compound & symmetry & system & method & calculated band gap [eV] \\
\hline
Ca2N2I & C2/c & (010) surface, 8.1 Å film & HSEsol & 1.55 \\